Simulation summary

compound & space group & system & method & result \\
\hline
Zr$_{3}$In & P6$_{3}$/mmc & - & r2SCAN & cell length a 6.316 angstrom; c lattice constant 5.200 angstrom; mass density 7.182 g/cc; average distance from each atom to its closest neighbor 3.124 angstrom; minimum atomic pair distance r$_{min}$ 3.112 angstrom \\
YCuTe$_{2}$ & P2/m & Ag-for-Cu substitution, 25% Ag & HSE06 & cell length a 7.041 angstrom; b lattice parameter 4.375 angstrom; c lattice constant 7.570 angstrom; avg. dopant–NN distance (4 neighbors) 2.771 angstrom; change in average atomic volume 2.865 % \\
AgCu$_{2}$Sn$_{4}$ & R$\bar{3}$m & - & r2SCAN & cell length a 4.369 angstrom; c lattice constant 27.12 angstrom; mass density 7.886 g/cc; average distance from each atom to its closest neighbor 2.711 angstrom; minimum atomic pair distance r$_{min}$ 2.676 angstrom \\
LiRuPb$_{2}$O$_{6}$ & P2$_{1}$/c & - & r2SCAN & cell length a 5.457 angstrom; b lattice parameter 5.565 angstrom; c lattice constant 9.552 angstrom \\
Ca$_{2}$TiPt$_{3}$Si$_{4}$ & P$\bar{4}$m2 & - & r2SCAN & cell length a 4.110 angstrom; c lattice constant 10.50 angstrom \\
Cd$_{2}$Hg$_{2}$STe$_{3}$ & R3m & - & r2SCAN & cell length a 4.538 angstrom; c lattice constant 44.27 angstrom; mass density 6.566 g/cc; average distance from each atom to its closest neighbor 2.730 angstrom; minimum atomic pair distance r$_{min}$ 2.535 angstrom \\
cubic columbium carbide & - & In-for-Nb substitution, 1 in 16 & r2SCAN & cell length a 4.500 angstrom; avg. dopant–NN distance (6 neighbors) 2.304 angstrom; change in average atomic volume 1.228 % \\
NiSbAs & Pmn2$_{1}$ & - & r2SCAN & cell length a 3.734 angstrom; b lattice parameter 4.936 angstrom; c lattice constant 6.055 angstrom; mass density 7.600 g/cc; average distance from each atom to its closest neighbor 2.419 angstrom; minimum atomic pair distance r$_{min}$ 2.368 angstrom \\
NbS$_{2}$H & - & Se-for-S substitution in a sheet, 1 in 18 & HSE06 & cell length a 3.315 angstrom; vertical distance between the top and bottom atoms 3.418 angstrom; avg. dopant–NN distance (6 neighbors) 2.609 angstrom; per-atom area change ΔA/A$_{0}$ 0.286 % \\
6R-TaS2 & R3m & N substituting for S (site 1 of 4), 1 in 16 & r2SCAN+D3(BJ) & cell length a 3.333 angstrom; avg. dopant–NN distance (3 neighbors) 2.005 angstrom; change in average atomic volume -0.597 % \\
Co$_{3}$Pt$_{2}$Cu$_{3}$ & Pmmm & Zn-for-Cu substitution (next to 6 Co, 2 Cu and 4 Pt), 1 in 12 & r2SCAN & cell length a 3.778 angstrom; b lattice parameter 3.766 angstrom; c lattice constant 7.103 angstrom; avg. dopant–NN distance (12 neighbors) 2.632 angstrom; change in average atomic volume 0.443 % \\
GeSi7 & Pmm2 & As substituting for Si (site 2 of 5), 1 in 28 & r2SCAN & cell length a 6.361 angstrom; b lattice parameter 7.704 angstrom; c lattice constant 6.697 angstrom; avg. dopant–NN distance (4 neighbors) 2.432 angstrom; change in average atomic volume 0.345 % \\